Computed values

Cd₃SSeTe [Imm2, #44] by DFT-PBE -> lattice parameter a 4.435 Å, lattice constant b 4.436 Å, length of lattice vector c 18.66 Å, ρ$_{calc}$ 5.207 g/cm^3, mean NN distance 2.675 Å
ZnSiN$_{2}$ [P-6m2, hexagonal], at 3 GPa by r²SCAN+D3(BJ) -> lattice parameter a 3.109 Å, length of lattice vector c 5.309 Å, ρ$_{calc}$ 4.539 g/cm^3, mean NN distance 1.795 Å, shortest center-to-vertex distance in the N coordination polyhedron 1.795 Å, maximum distance from N to its first-shell neighbors 1.795 Å
Pb2FeNbO6 [P4/mmm], +0.8% biaxial strain in the (001) plane by DFT-r2SCAN -> lattice parameter a 4.018 Å, length of lattice vector c 8.025 Å, ρ$_{calc}$ 8.447 g/cm^3, mean NN distance 2.127 Å, shortest center-to-vertex distance in the Fe coordination polyhedron 2.009 Å, maximum distance from Fe to its first-shell neighbors 2.049 Å [observed: unstrained PbNb0.5Fe0.5O3 (alloy, rhombohedral perovskite, R3m): density = 8.47 g/cm³ (ceramic, 298 K, X-ray density, X-ray diffraction)]
AlTaO$_{4}$ [I-4m2, tetragonal], -3% biaxial strain in the (001) plane by DFT-PBE -> lattice parameter a 3.723 Å, length of lattice vector c 9.948 Å, ρ$_{calc}$ 6.549 g/cm^3, mean NN distance 1.924 Å, shortest center-to-vertex distance in the O coordination polyhedron 1.915 Å, maximum distance from O to its first-shell neighbors 2.039 Å [observed: unstrained AlTaO4 (alumotantite, Pbcn): density = 7.47 g/cm³]